Task: estimate the the RPA on a reaction (on r2SCAN's orbitals) result for IrRhMn2 [P4/mmm, tetragonal] (reaction: release_Mn).
Answer: energy to give off solid Mn by the RPA 0.60 eV per Mn atom